Calculated properties

PbPd2O2 [C2/c] (no spin) was studied in r2SCAN meta-GGA, where its average volume per atom equals 15.3 Å³/atom.
orthorhombic VCrO3 [Pnma, No. 62] was studied in r2SCAN+U, where its calculated minimum direct band gap equals 1.61 eV.
LiSrGaAs2 [I-4m2] was studied in r2SCAN meta-GGA, where its magnetic moment equals 0.00 μ_B/atom.
chalcopyrite AlCuTe2 was studied in r2SCAN meta-GGA, where its magnetic moment equals 0.00 μ_B/atom.
CsAuI2Cl [I4/mmm] was studied in HSE06 hybrid DFT, where its calculated minimum direct band gap equals 1.01 eV.
trigonal Ba2RaCl6 [P-3m1, No. 164] was studied in r2SCAN0, where its calculated band gap equals 7.70 eV.
monoclinic Au2HgO2 [C2/c, No. 15] was studied in r2SCAN+rVV10, where its density ρ equals 12.01 g cm⁻³, its cohesive energy Ec equals 2.90 eV atom⁻¹ and its density of states at the Fermi energy equals 0.157 per eV per atom.
monoclinic AlLaRbF7 [P2_1, No. 4] was studied in r2SCANh, where its magnetic moment equals 0.00 μ_B/atom.
orthorhombic CuLi5O3 [Imm2, No. 44] was studied in r2SCANh, where its formation energy equals -1.64 eV atom⁻¹.
monoclinic MgLi7Si2 [P2_1/m, No. 11] was studied in GGA-PBE, where its density ρ equals 1.36 g cm⁻³, its energy relative to competing phases equals 41 meV atom⁻¹, its cohesive energy Ec equals 2.39 eV atom⁻¹ and its density of states at the Fermi energy equals 0.23 per eV per atom.
Within GGA-PBE, tetragonal VS [I4_1md, No. 109] is found to have a shear modulus of elasticity of 109.6 GPa and a Young's modulus of elasticity of 270 GPa.
Ti4V2Cu3 [I4/mmm] was studied in GGA-PBE, where its density ρ equals 6.15 g cm⁻³, its energy relative to competing phases equals 44 meV atom⁻¹, its cohesive energy Ec equals 4.78 eV atom⁻¹ and its density of states at the Fermi energy equals 1.19 per eV per atom.